First-principles data

## Nd2CdGe2 (space group P4/mbm), (100) surface, ending in Cd over Ge and, on the other side, ending in Ge over Nd
r²SCAN results
mean surface excess energy per unit area: 1.10 J m-2
azimuthally averaged mean surface stress (tensile > 0): 0.5 N/m

## ordered Hg0.125Cd0.875Te (space group F-43m, no. 216), vacant Cd site, 24g (0.0, 0.25, 0.25)
HSE results
(2+/0) thermodynamic transition level above the valence band edge: 0.09 eV
(2+/0) thermodynamic transition level below the conduction band edge: 1.19 eV
(0/2−) thermodynamic transition level above the valence band edge: 0.56 eV
(0/2−) thermodynamic transition level below the conduction band edge: 0.71 eV